Calculated properties

CaTeSe2 (space group P4mm, No. 99); PBEsol; elastic constant C11 116.9 GPa; elastic constant C12 55.05 GPa; elastic constant C13 2.00 GPa; elastic constant C33 78.53 GPa; elastic constant C44 -2.95 GPa
V6NO (space group R-3); PBEsol (remark: doubtful: the cell is unstable against strain in DFT); elastic constant C11 251.9 GPa; elastic constant C12 268.1 GPa; elastic constant C13 166.2 GPa; elastic constant C33 386.2 GPa; elastic constant C44 -30.87 GPa
Cs2HAuCl6 (space group I4/mmm, No. 139); PET-OMat-S (machine-learned potential); elastic constant C11 11.50 GPa; elastic constant C12 11.77 GPa; elastic constant C13 3.94 GPa; elastic constant C33 17.30 GPa; elastic constant C44 -0.17 GPa
Na2Zn2AsP (space group P-4m2, No. 115); SevenNet-l3i5 (machine-learned potential); elastic constant C11 53.39 GPa; elastic constant C12 59.41 GPa; elastic constant C13 25.85 GPa; elastic constant C33 86.54 GPa; elastic constant C44 -97.65 GPa
AgFeIr2 (space group Fm-3m, No. 225); PBEsol (remark: doubtful: the cell is unstable against strain in DFT); elastic constant C11 232.1 GPa; elastic constant C12 258.4 GPa; elastic constant C44 121.2 GPa
ZrC12 (space group Fm-3m, No. 225); SevenNet-0 (machine-learned potential); elastic constant C11 659.3 GPa; elastic constant C12 108.9 GPa; elastic constant C44 -66.13 GPa
zirconium dialuminide (space group P6_222, No. 180), on the lattice of ZrSi2; PET-OMat-S (machine-learned potential); elastic constant C11 105.0 GPa; elastic constant C12 187.4 GPa; elastic constant C13 102.2 GPa; elastic constant C33 313.8 GPa; elastic constant C44 -188.9 GPa
SrPbCl6 (space group R-3m, No. 166); rVV10; elastic constant C11 11.66 GPa; elastic constant C12 6.88 GPa; elastic constant C13 16.67 GPa; elastic constant C33 56.92 GPa; elastic constant C44 9.78 GPa
Ti6Al2O (space group P-3m1, No. 164); vdW-DF-cx (remark: doubtful: the cell is unstable against strain in DFT); elastic constant C11 161.8 GPa; elastic constant C12 177.4 GPa; elastic constant C13 71.37 GPa; elastic constant C33 276.7 GPa; elastic constant C44 53.96 GPa
Pb3Nb2O8 (space group R-3m, No. 166); SevenNet-0 (machine-learned potential); elastic constant C11 79.83 GPa; elastic constant C12 45.77 GPa; elastic constant C13 56.80 GPa; elastic constant C33 165.2 GPa; elastic constant C44 -7.88 GPa
V2PdLi (space group P4/mmm); HSEsol (remark: doubtful: the cell is unstable against strain in DFT); elastic constant C11 126.1 GPa; elastic constant C12 216.5 GPa; elastic constant C13 105.4 GPa; elastic constant C33 247.1 GPa; elastic constant C44 67.03 GPa
CaGe2S3 (space group P-3m1, No. 164); SevenNet-0 (machine-learned potential); elastic constant C11 -137.6 GPa; elastic constant C12 307.6 GPa; elastic constant C13 49.69 GPa; elastic constant C33 73.65 GPa; elastic constant C44 -277.2 GPa